GeTe2 (P-3m1, No. 164) by r²SCAN, for the best-conducting or the mean polarisation → lowest plasmon energy ħω_p (highest-conductivity or averaged polarization) 6.03 eV
Hf4CoGa (F-43m, No. 216) by r²SCAN, for the best-conducting or the mean polarisation (remark: above a zero of ε1 at 1.02 eV that is too damped to count) → lowest plasmon energy ħω_p (highest-conductivity or averaged polarization) 17.29 eV
MgPd2Sn2 (Pmmn, No. 59) by r²SCAN, for the best-conducting or the mean polarisation → lowest plasmon energy ħω_p (highest-conductivity or averaged polarization) 13.52 eV
parkerite (Ni3Bi2S2) by r²SCAN, for the best-conducting or the mean polarisation (remark: above a zero of ε1 at 1.60 eV that is too damped to count) → lowest plasmon energy ħω_p (highest-conductivity or averaged polarization) 19.20 eV
Sc4S3 (Pm-3m, No. 221) by r²SCAN, for the best-conducting or the mean polarisation (remark: above a zero of ε1 at 3.32 eV that is too damped to count) → lowest plasmon energy ħω_p (highest-conductivity or averaged polarization) 12.60 eV
Dy2Cr2C3 (C2/m, No. 12) by r²SCAN, for the best-conducting or the mean polarisation (remark: above a zero of ε1 at 0.83 eV that is too damped to count) → lowest plasmon energy ħω_p (highest-conductivity or averaged polarization) 16.35 eV
Nd6Zn5 (I4/mmm, No. 139), wavelength: 633, thickness: 10 by PBEsol, for the best-conducting or the mean polarisation (remark: above a zero of ε1 at 1.24 eV that is too damped to count) → lowest plasmon energy ħω_p (highest-conductivity or averaged polarization) 12.06 eV
In3Si23 (Pm-3n, No. 223) by r²SCAN, for the best-conducting or the mean polarisation (remark: above a zero of ε1 at 1.05 eV that is too damped to count) → lowest plasmon energy ħω_p (highest-conductivity or averaged polarization) 15.54 eV